* tetragonal Ti2LaBaN5 (P4/mmm, No. 123): r²SCAN mean atomic volume 14.3 Å³ per atom
* orthorhombic ordered ZrS1.5Se0.5 (Fmm2, No. 42): GFN1-xTB (tight binding) DOS within ~0.2 eV of EF 1.487 states/eV per atom
* orthorhombic N2O (Pnma, No. 62), +2.25% [001]/[100] shear strain: DD-r2SCANH theoretical energy gap 10.87 eV
* tetragonal CaC2 (I4/mmm, No. 139): PBE0 theoretical minimum vertical band gap 4.338 eV
* cubic PbPtMgLi (F-43m, No. 216): rMS-RPBEl ΔHf -0.51 eV/atom
* rhombohedral AgRuF6 (R-3, No. 148), -1.2% uniaxial strain parallel to [0001]: HSE magnetization M 0.38 μB/atom
* tetragonal Au2ZrSc3 (P4/mmm, No. 123): MACE-MPA-0 (machine-learned potential) isotropic shear modulus μ (Hill approximation) 34.96 GPa, VRH-averaged elastic modulus E 91.01 GPa, elastic modulus C11 118.7 GPa, elastic modulus C12 48.52 GPa, elastic modulus C13 64.19 GPa, elastic modulus C33 97.44 GPa
* tetragonal Ag3CdTi4Zr4 (I4mm, No. 107): HSE theoretical energy gap 0.00 eV
* tetragonal AgAuTi (I4mm, No. 107), fixed ScAuAg cell: LDA magnetization M 0.08 μB/atom
* trigonal Sn2CaTe3 (P-3m1, No. 164), (0001) biaxial strain, ε = -2%: GGA-PBEsol average electron effective mass 0.15 m0
* orthorhombic Bi2GeO5 (Cmc21, No. 36): LDA theoretical minimum vertical band gap 2.506 eV [lab value: Bi2GeO5 (orthorhombic, Cmc21): optical gap 3.35 eV (powder, nanostructure, from absorption edge near 370 nm, nanosheet microflowers, UV-vis diffuse reflectance)]
* Au3Ni4 (C2/m), no spin: AM05 DOS within ~0.4 eV of EF 1.988 states/eV per atom